{"compound": "trigonal ordered Zn0.5Cd0.5Te", "space_group": "#156", "system": "2/2 superlattice", "method": "GLLB-SC", "hole mass (harmonic mean over directions) [m_e]": 0.235}
{"compound": "SnGe3Te2Se2", "space_group": "Pm", "method": "DFT (LDA)", "hole mass (harmonic mean over directions) [m_e]": 0.422}